DFT results

EAM (force field) run on Mg-Zr-Co compound MgZrCo [No. 63] (remark: doubtful: it relaxed to a cell whose proportions differ from the given one's by over 8%) finished: bulk modulus B0 = 100 GPa
LDA run on V-Pt-Ga compound V6PtGa [No. 200] finished: average volume per atom = 13 Å3/atom
r²SCAN-L run on Cr-Al compound Cr4Al [No. 12] finished: average volume per atom = 12 Å3/atom
r²SCAN+D3(BJ) run on SrBi2O4 [C2/m], -1.5% biaxial strain in the (100) plane finished: lowest zone-center optical phonon frequency (negative if imaginary) = 36.61 1/cm